First-principles data

Q: What does HSE06 give for a tantalum–lanthanum defect pair (Ta_Hf–La_Hf) in o-HfO2 in Pca2_1, No. 29 (charge +1, spin 1/2, about C1 symmetry, nucleus: Hf with 7 O at 2.00 to 2.32 Å, 2.08 Å from the atom with the most spin) (remark: a lower, rearranged state exists; the electron may be partly the host's own; the isotropic part lacks core polarization)?
A: The ¹⁷⁷Hf HFC principal value Aii (lowest in magnitude) is -22.8 MHz, the principal component of A(¹⁷⁷Hf) with the second-largest magnitude is -24.1 MHz and the ¹⁷⁷Hf principal hyperfine coupling constant (largest in magnitude) is -26.6 MHz.